Calculated properties

As substituting for O (site 1 of 3) in V2Mg3O8 in Cmce, No. 64 (substituted fraction x = 1/16) was studied in r2SCAN meta-GGA, where its a-axis length equals 6.438 Å, its lattice parameter b equals 11.71 Å, its cell parameter along the c axis equals 8.344 Å, its mean nearest-neighbor distance d_NN of the dopant site equals 2.275 Å and its relative variation of the volume per atom equals 9.825 %.
Na substituting for Ti in C15 TiCo2 in Fd-3m (1 in 8) was studied in DFT-LDA (remark: doubtful: it includes the strain energy of another functional's geometry), where its substitution energy equals 2.9 eV.
the (100) NpOSe surface in P4/nmm, No. 129 (5.7 Å thin film) was studied in r2SCAN meta-GGA (remark: doubtful: it includes the strain energy of another functional's geometry), where its surface energy equals 1.0 J/m2.
Within r2SCAN+D3(BJ), a 2D form of GaIn3Se3S in Pm, No. 6 (thickness of 2 layers) is found to have a theoretical bandgap of 1.6 eV.